First-principles data

| Formula | Space group | Functional | Imaginary dielectric function ε_2 (interband only) at 3 eV | Imaginary dielectric function ε_2 (interband only) at 5 eV |
|---|---|---|---|---|
| GaPdRuZr | I-4m2, tetragonal | DFT (r2SCAN) | 19 | 15 |